Simulation summary

We ran DFT-r2SCAN on an ordered alloy with B on 1 of 8 Ga sites in GaAs (F-43m) (neutral Ga7BAs8 cell of symmetry F-43m, in tension along [111], other stresses relaxed) (remark: the structure may change to another form before the highest stress) and found that its transverse strain (perpendicular to the load and to [1-10], at 22.5% tensile strain) is -1.5 %.
We ran DFT-r2SCAN on an ordered alloy with Cr substituting for 1 of 16 W atoms in W (No. 229) (neutral W$_{15}$Cr supercell, space group Pm-3m, uniaxial tension along [100], transverse stresses relaxed) (remark: run without spin, though a magnetic state lies lower at the highest stress) and found that its transverse strain (along [010], at 1% tensile strain) is -0.3 %, its transverse strain (along [010], at 2.5% tensile strain) is -0.7 %, its transverse strain (along [010], at 5% tensile strain) is -1.3 %, its transverse strain (along [010], at 7.5% tensile strain) is -2.0 %, its transverse strain (along [010], at 10% tensile strain) is -2.7 % and its transverse strain (along [010], at 12.5% tensile strain) is -3.5 %.